| compound | symmetry | method | ΔH$_{mix}$ relative to SrAs$_2$S$_4$ (P1) and SrAs$_2$Se$_4$ (P1) [meV per atom] |
|---|---|---|---|
| SrAs$_2$SeS$_3$ | P1 | TM | 1.314 |